DFT results

Task: estimate the DFT (r2SCAN) result for the (100) half-Heusler SnPtHf surface.
Answer: specific surface energy 2.01 J m-2

Task: estimate the r2SCAN+rVV10 result for the (3-1-21) BiCsO2 surface [R-3].
Answer: specific surface energy 0.23 J m-2